First-principles data

(0 0 1)-oriented MgNiTe4 surface in P21/c, no. 14, film 6.7 angstroms in thickness; PET-OMat-S (machine-learned potential); surface energy per unit area 0.15 J/m²
(1 1 1)-oriented gamma′-TiCo3 surface, film 4.1 angstroms in thickness; GGA-PBEsol; surface energy per unit area 2.61 J/m²
(0 1 0)-oriented TiPtNiAl3 surface in Amm2, no. 38, film 5.8 angstroms in thickness; EAM (force field); surface energy per unit area 1.38 J/m²
(0 1 0)-oriented Y2Sc3N5 surface in Immm, no. 71, film 7.0 angstroms in thickness; PET-MAD-S 1.6 (machine-learned potential); surface energy per unit area 1.26 J/m²
(1 0 0)-oriented GeSc2Se2Te2 surface in Imm2, no. 44, film 8.3 angstroms in thickness; GGA-PBE (remark: doubtful: it includes the strain energy of another functional's geometry); surface energy per unit area 0.17 J/m²
(0 0 1)-oriented barium monosilicide surface in Cmcm, no. 63, film 6.1 angstroms in thickness; PBE+D3(BJ) (remark: doubtful: it includes the strain energy of another functional's geometry); surface energy per unit area 0.76 J/m²
(1 0 1)-oriented strontium iron arsenide surface in I4/mmm, no. 139, film 7.4 angstroms in thickness; PET-OMat-S (machine-learned potential); surface energy per unit area 0.88 J/m²
Pt2AuAg in C2/m, (010) surface, 5.6 Å film; GGA-PBEsol; surface energy per unit area 1.85 J/m²
Cs2ClBr in R-3m, (10-10) surface, 4.4 Å film; GGA-PBE; surface energy per unit area 0.17 J/m²
(1 0 0)-oriented Au4N3F3 surface in C2, no. 5, film 9.0 angstroms in thickness; RPBE+D3 (remark: doubtful: it includes the strain energy of another functional's geometry); surface energy per unit area 1.20 J/m²
(1 0 0)-oriented barium disulfide surface in Cmmm, no. 65, film 8.6 angstroms in thickness; GGA-PBE; surface energy per unit area 0.71 J/m²
ScGe in Cmcm, (010) surface, 5.1 Å film; GGA-PBE; surface energy per unit area 1.02 J/m²
AuTl2 in I4/mcm, (101) surface, 6.7 Å film; SevenNet-0 (machine-learned potential); surface energy per unit area 0.21 J/m²
(0 1 0)-oriented HfFeSi surface in Pnma, no. 62, film 3.9 angstroms in thickness; PET-OMat-S (machine-learned potential); surface energy per unit area 2.28 J/m²
(11-20)-oriented NiHI surface in P63/mmc, no. 194, film 6.6 angstroms in thickness; vdW-DF; surface energy per unit area 0.29 J/m²
(1 1 0)-oriented chalcopyrite-type CuPN2 surface, film 7.7 angstroms in thickness; r²SCAN; surface energy per unit area 1.65 J/m²